ordered Hf0.5Ti0.5SnS4 (space group C2/m) by PBE -> enthalpy of mixing ΔH_mix from the Imma end members TiSnS4 and HfSnS4 2.688 meV atom⁻¹